r2SCAN predicts that GeVTe6 (C2) has a maximum local magnetic moment of 1.51 μB, a net magnetization of 0.00 T, an absolute value of the spin polarization at EF of 0.00 % and an E(lowest non-FM order) − E(FM) of -10 meV per magnetic atom. r2SCAN predicts that CaGdPt4 (No. 216) has a modulus of elasticity in shear of 67 GPa and a modulus of elasticity in tension of 177 GPa.